With r²SCAN, we obtain for AlIn<sub>3</sub>Zr<sub>4</sub> (space group No. 123) a second-order elastic constant C<sub>11</sub> of 175 GPa, a second-order elastic constant C<sub>12</sub> of 60.3 GPa, a second-order elastic constant C<sub>13</sub> of 76.1 GPa, a second-order elastic constant C<sub>33</sub> of 150 GPa, a second-order elastic constant C<sub>44</sub> of 84.3 GPa and a second-order elastic constant C<sub>66</sub> of 32.5 GPa.
Calculations on Ir<sub>6</sub>WNb (space group No. 187) with r²SCAN yield a second-order elastic constant C<sub>11</sub> of 645 GPa, a second-order elastic constant C<sub>12</sub> of 205 GPa, a second-order elastic constant C<sub>13</sub> of 210 GPa, a second-order elastic constant C<sub>33</sub> of 702 GPa and a second-order elastic constant C<sub>44</sub> of 180 GPa.
With r²SCAN+U, we obtain for AgCrP<sub>2</sub>O<sub>8</sub> (space group No. 2) a second-order elastic constant C<sub>24</sub> of 30.0 GPa, a second-order elastic constant C<sub>25</sub> of -2.9 GPa, a second-order elastic constant C<sub>26</sub> of -13.3 GPa, a second-order elastic constant C<sub>34</sub> of 23.4 GPa, a second-order elastic constant C<sub>35</sub> of -8.7 GPa and a second-order elastic constant C<sub>36</sub> of -14.4 GPa.
Calculations on Cs5PuO6 (space group C2/m) with r²SCAN yield a second-order elastic constant C<sub>46</sub> of -3.1 GPa.
Calculations on Ti<sub>2</sub>PbO<sub>5</sub> (space group No. 59) with r²SCAN yield a second-order elastic constant C<sub>11</sub> of 202 GPa, a second-order elastic constant C<sub>12</sub> of 89.9 GPa, a second-order elastic constant C<sub>13</sub> of 47.6 GPa, a second-order elastic constant C<sub>22</sub> of 154 GPa, a second-order elastic constant C<sub>23</sub> of 29.3 GPa and a second-order elastic constant C<sub>33</sub> of 31.4 GPa.
With r²SCAN, we obtain for Pd<sub>2</sub>RhSrB (space group No. 123) a second-order elastic constant C<sub>11</sub> of 217 GPa, a second-order elastic constant C<sub>12</sub> of 73.4 GPa, a second-order elastic constant C<sub>13</sub> of 90.9 GPa, a second-order elastic constant C<sub>33</sub> of 260 GPa, a second-order elastic constant C<sub>44</sub> of 52.8 GPa and a second-order elastic constant C<sub>66</sub> of 9.4 GPa.
Calculations on ZnBaAs<sub>2</sub>O<sub>7</sub> (space group No. 14) with r²SCAN yield a second-order elastic constant C<sub>11</sub> of 88.6 GPa, a second-order elastic constant C<sub>12</sub> of 48.7 GPa, a second-order elastic constant C<sub>13</sub> of 38.8 GPa, a second-order elastic constant C<sub>22</sub> of 104 GPa, a second-order elastic constant C<sub>23</sub> of 43.0 GPa and a second-order elastic constant C<sub>33</sub> of 81.0 GPa.
Calculations on PrB4 (space group P4/mbm) with r²SCAN yield a second-order elastic constant C<sub>11</sub> of 424 GPa, a second-order elastic constant C<sub>12</sub> of 64.1 GPa, a second-order elastic constant C<sub>13</sub> of 49.6 GPa, a second-order elastic constant C<sub>33</sub> of 427 GPa, a second-order elastic constant C<sub>44</sub> of 142 GPa and a second-order elastic constant C<sub>66</sub> of 152 GPa.
Calculations on Sr<sub>6</sub>CuC<sub>2</sub>N<sub>7</sub> (space group No. 14) with r²SCAN yield a second-order elastic constant C<sub>11</sub> of 106 GPa, a second-order elastic constant C<sub>12</sub> of 39.7 GPa, a second-order elastic constant C<sub>13</sub> of 34.8 GPa, a second-order elastic constant C<sub>22</sub> of 121 GPa, a second-order elastic constant C<sub>23</sub> of 48.9 GPa and a second-order elastic constant C<sub>33</sub> of 104 GPa.
Calculations on Nb3WSe2S6 (space group Imm2) with r²SCAN+rVV10 yield a second-order elastic constant C<sub>44</sub> of 12.5 GPa, a second-order elastic constant C<sub>55</sub> of 68.0 GPa and a second-order elastic constant C<sub>66</sub> of 12.6 GPa.
With r²SCAN+rVV10, we obtain for SmRb<sub>3</sub>P<sub>2</sub>S<sub>8</sub> (space group No. 4) a second-order elastic constant C<sub>44</sub> of 7.2 GPa, a second-order elastic constant C<sub>55</sub> of 14.6 GPa, a second-order elastic constant C<sub>66</sub> of 11.8 GPa, a second-order elastic constant C<sub>15</sub> of 1.5 GPa, a second-order elastic constant C<sub>25</sub> of 0.5 GPa and a second-order elastic constant C<sub>35</sub> of 4.1 GPa.
Calculations on Y3Pd7Ge4 (space group C2/m) with r²SCAN yield a second-order elastic constant C<sub>46</sub> of 0.4 GPa.
With r²SCAN, we obtain for AlGa<sub>5</sub>V<sub>4</sub> (space group No. 83) a second-order elastic constant C<sub>16</sub> of -33.0 GPa.
Calculations on Mn<sub>5</sub>Si<sub>2</sub> (space group No. 92) with r²SCAN yield a second-order elastic constant C<sub>11</sub> of 215 GPa, a second-order elastic constant C<sub>12</sub> of 24.4 GPa, a second-order elastic constant C<sub>13</sub> of 40.6 GPa, a second-order elastic constant C<sub>33</sub> of 199 GPa, a second-order elastic constant C<sub>44</sub> of 67.6 GPa and a second-order elastic constant C<sub>66</sub> of 78.8 GPa.
Calculations on AlGaMg<sub>14</sub> (space group No. 38) with r²SCAN yield a second-order elastic constant C<sub>11</sub> of 78.4 GPa, a second-order elastic constant C<sub>12</sub> of 26.3 GPa, a second-order elastic constant C<sub>13</sub> of 24.1 GPa, a second-order elastic constant C<sub>22</sub> of 66.1 GPa, a second-order elastic constant C<sub>23</sub> of 35.2 GPa and a second-order elastic constant C<sub>33</sub> of 68.6 GPa.
Calculations on Pt<sub>5</sub>SiBi (space group No. 123) with r²SCAN (remark: elastically unstable) yield a second-order elastic constant C<sub>11</sub> of 256 GPa, a second-order elastic constant C<sub>12</sub> of 208 GPa, a second-order elastic constant C<sub>13</sub> of 143 GPa, a second-order elastic constant C<sub>33</sub> of 247 GPa, a second-order elastic constant C<sub>44</sub> of -12.6 GPa and a second-order elastic constant C<sub>66</sub> of 111 GPa.
With r²SCAN, we obtain for AlRh<sub>3</sub>Sc<sub>2</sub> (space group No. 65) a second-order elastic constant C<sub>44</sub> of 76.4 GPa, a second-order elastic constant C<sub>55</sub> of 69.3 GPa and a second-order elastic constant C<sub>66</sub> of 98.2 GPa.
With r²SCAN, we obtain for Sr2GeN2 (space group P42/mbc) a second-order elastic constant C<sub>11</sub> of 132 GPa, a second-order elastic constant C<sub>12</sub> of 49.8 GPa, a second-order elastic constant C<sub>13</sub> of 35.0 GPa, a second-order elastic constant C<sub>33</sub> of 119 GPa, a second-order elastic constant C<sub>44</sub> of 35.4 GPa and a second-order elastic constant C<sub>66</sub> of 43.1 GPa.
With r²SCAN, we obtain for Rh<sub>2</sub>Sr<sub>3</sub> (space group No. 65) a second-order elastic constant C<sub>11</sub> of 85.8 GPa, a second-order elastic constant C<sub>12</sub> of 26.3 GPa, a second-order elastic constant C<sub>13</sub> of 17.0 GPa, a second-order elastic constant C<sub>22</sub> of 37.9 GPa, a second-order elastic constant C<sub>23</sub> of 22.6 GPa and a second-order elastic constant C<sub>33</sub> of 59.5 GPa.
Calculations on C<sub>12</sub>H<sub>14</sub>N<sub>2</sub>O (space group No. 4) with r²SCAN+rVV10 yield a second-order elastic constant C<sub>11</sub> of 23.3 GPa, a second-order elastic constant C<sub>12</sub> of 9.5 GPa, a second-order elastic constant C<sub>13</sub> of 7.9 GPa, a second-order elastic constant C<sub>22</sub> of 16.3 GPa, a second-order elastic constant C<sub>23</sub> of 8.7 GPa and a second-order elastic constant C<sub>33</sub> of 18.6 GPa.
Calculations on ZrS<sub>2</sub> (space group No. 227) with r²SCAN yield a second-order elastic constant C<sub>11</sub> of 71.7 GPa, a second-order elastic constant C<sub>12</sub> of 29.8 GPa and a second-order elastic constant C<sub>44</sub> of 37.8 GPa.
With r²SCAN, we obtain for NaI<sub>3</sub>O<sub>8</sub> (space group No. 81) a second-order elastic constant C<sub>11</sub> of 37.9 GPa, a second-order elastic constant C<sub>12</sub> of 9.6 GPa, a second-order elastic constant C<sub>13</sub> of 10.0 GPa, a second-order elastic constant C<sub>33</sub> of 35.6 GPa, a second-order elastic constant C<sub>44</sub> of 8.3 GPa and a second-order elastic constant C<sub>66</sub> of 17.4 GPa.
Calculations on Zn<sub>2</sub>P<sub>2</sub>S<sub>7</sub> (space group No. 5) with r²SCAN yield a second-order elastic constant C<sub>44</sub> of 15.9 GPa, a second-order elastic constant C<sub>55</sub> of 16.5 GPa, a second-order elastic constant C<sub>66</sub> of 27.6 GPa, a second-order elastic constant C<sub>15</sub> of -7.1 GPa, a second-order elastic constant C<sub>25</sub> of 7.5 GPa and a second-order elastic constant C<sub>35</sub> of 16.6 GPa.
Calculations on GaAgSeS (space group No. 24) with r²SCAN yield a second-order elastic constant C<sub>11</sub> of 74.7 GPa, a second-order elastic constant C<sub>12</sub> of 51.8 GPa, a second-order elastic constant C<sub>13</sub> of 51.5 GPa, a second-order elastic constant C<sub>22</sub> of 86.1 GPa, a second-order elastic constant C<sub>23</sub> of 54.3 GPa and a second-order elastic constant C<sub>33</sub> of 72.5 GPa.